Q: What does DFT-PBEsol give for GaCuSSe (space group P3m1) (+1.5% strain applied along the [0001] axis)?
A: The DOS near E_F (about ±0.2 eV) is 0.249 states/eV per atom, the mean Fermi velocity ⟨v_F⟩ is 2.369 10⁵ m/s, the strain energy is 1.572 meV per atom and the axial stress under uniaxial loading (tensile positive) is 1.716 GPa.

Task: estimate the revTPSS result for ordered Si2.5Ge0.5C2 (space group R3m) (pressurized to 5 GPa).
Answer: DOS near E_F (about ±0.2 eV) 0.229 states/eV per atom